Sr-Au-Al compound Sr3Au3Al2 (Cmcm); r²SCAN; plasma frequency 2.51 eV; rms Fermi velocity 3.73 ×10⁵ m/s; resistivity times mean free path 31.7 ×10⁻¹⁶ Ω m²; lowest plasma frequency 1.66 eV; highest plasma frequency 3.11 eV; resistivity times mean free path along best axis 21.5 ×10⁻¹⁶ Ω m²
lithium cobalt fluoride (Li2CoF4) (C2/m); r2SCAN+U; distance to the next valence band of its spin 0.06 eV
cupric tungstate (P-1); r2SCAN+U; field gradient Vzz (Cu) -15.2 ×10²¹ V/m²; field gradient's asymmetry (Cu) 0.08; quadrupole coupling size (Cu) 80.6 MHz; highest NQR line (Cu) 40.4 MHz; field gradient Vzz (W) -21.0 ×10²¹ V/m²; field gradient's asymmetry (W) 0.75
scandium nickel aluminum silicide (Sc2Ni4AlSi3) (P-4m2); r²SCAN; field gradient Vzz (Sc) 1.96 ×10²¹ V/m²; field gradient's asymmetry (Sc) 0.58; quadrupole coupling size (Sc) 10.4 MHz; highest NQR line (Sc) 2.15 MHz; field gradient Vzz (Al) -1.27 ×10²¹ V/m²; field gradient's asymmetry (Al) 0.00
calcium bismuth aluminum oxide (CaBi2Al2O7) (R32); r²SCAN; mean Bader charge (Ca) 1.68 e; mean Bader charge (Bi) 1.77 e; mean Bader charge (Al) 2.55 e; mean Bader charge (O) -1.48 e
Sr2YbAsCl3 (P4/mmm); HSE; computed band gap 2.1 eV
Ru-Ir-Ga compound RuIr5Ga4 (P4/mmm); r²SCAN; formation energy -0.3 eV/atom
SiSe2F5 (C2/m); r2SCAN+rVV10; mean Bader basin volume (Si) 2.3 Å³; mean Bader basin volume (Se) 25.2 Å³; mean Bader basin volume (F) 13.8 Å³